Formula & Symmetry & Case & Theory & Result \\
\hline
monoclinic ScSe$_2$(001) & C2/m & d$_{slab}$ = 10.4 Å & DFT (LDA) & E$_{vac}$ − E$_{CBM}$ 4.59 eV \\
Sr3SSe2 & Immm & (010) surface, 6.1 Å film & WC & E$_{vac}$ − E$_{VBM}$ 4.24 eV \\